Simulation summary

O at the asymmetric 33.6° grain boundary (-2 -13 5)/(-3 -3 2) (Σ33) in bcc Mo, most stable arrangement found, 2.86 solute atoms per nm² by LAK + Landauer transport (remark: the same calculation in r2SCAN missed its lab check on pure metals' clean boundaries) → change in specific resistance relative to the clean grain boundary 0.14 fΩ m², ASR (area-specific resistance) 1.03 fΩ m², average probability that an electron coming from the ($\bar{2}$ $\bar{1}$3 5) grain is reflected 54.9 %, average probability that an electron coming from the ($\bar{3}$ $\bar{3}$ 2) grain is reflected 54.4 %, conductance per area from the Landauer formula 0.5322 ×10¹⁵ S/m²
S substituting for Ru at the Σ3 (111)[1-10] symmetric tilt grain boundary in CsCl-type RuAl, 3.24 solute atoms per nm² by r²SCAN + Landauer transport (remark: this method missed its lab check on pure metals' clean boundaries; may not be converged) → change in specific resistance relative to the clean grain boundary 0.69 fΩ m², ASR (area-specific resistance) 2.19 fΩ m², mean electron reflectivity 75.3 %, conductance per area from the Landauer formula 0.3431 ×10¹⁵ S/m²
Al-decorated (11$\bar{2}$2)[1$\bar{1}$00] symmetric tilt grain boundary in hcp Ru, replacing Ru, 4.23 solute atoms per nm² by LAK + Landauer transport (remark: the same calculation in r2SCAN missed its lab check on pure metals' clean boundaries; may not be converged) → change in specific resistance relative to the clean grain boundary 0.238 fΩ m², ASR (area-specific resistance) 0.632 fΩ m², mean electron reflectivity 51.6 %, conductance per area from the Landauer formula 0.8161 ×10¹⁵ S/m²
interstitial O at the asymmetric 52.2° grain boundary (3 -4 0)/(2 -11 10) (Σ75) in fcc Cu, site ranked 31 of 96 from the most stable by a learned potential, 1.04 solute atoms per nm² by LAK + Landauer transport (remark: the same calculation in r2SCAN missed its lab check on pure metals' clean boundaries) → change in specific resistance relative to the clean grain boundary 0.106 fΩ m², ASR (area-specific resistance) 0.308 fΩ m², mean electron reflectivity 26.4 %, conductance per area from the Landauer formula 0.8583 ×10¹⁵ S/m²
fcc Ir Σ5 (210)[001] symmetric tilt grain boundary with Cl segregant, replacing Ir, 3.03 solute atoms per nm² by LAK + Landauer transport (remark: the same calculation in r2SCAN missed its lab check on pure metals' clean boundaries) → change in specific resistance relative to the clean grain boundary 0.146 fΩ m², ASR (area-specific resistance) 0.633 fΩ m², mean electron reflectivity 56.1 %, conductance per area from the Landauer formula 0.8860 ×10¹⁵ S/m²
Ni_Al substitution at the Σ3 (111)[1$\bar{1}$0] STGB in CsCl-type NiAl, 7.04 solutes per nm² of boundary by r²SCAN + Landauer transport (remark: this method missed its lab check on pure metals' clean boundaries; may not be converged) → change in specific resistance relative to the clean grain boundary 0.56 fΩ m², ASR (area-specific resistance) 1.26 fΩ m², mean electron reflectivity 57.6 %, conductance per area from the Landauer formula 0.4575 ×10¹⁵ S/m²
Si at the Σ3 (112)[1-10] symmetric tilt grain boundary in fcc Rh, substituting for Rh, 5.65 solute atoms per nm² by LAK + Landauer transport (remark: the same calculation in r2SCAN missed its lab check on pure metals' clean boundaries; the solute changed the boundary's structure; may not be converged) → change in specific resistance relative to the clean grain boundary 0.23 fΩ m², ASR (area-specific resistance) 0.577 fΩ m², mean electron reflectivity 57.4 %, conductance per area from the Landauer formula 0.9942 ×10¹⁵ S/m²